DFT results

MgGaAlO4 in P4122 | HSE | calculated band gap: 5.61 eV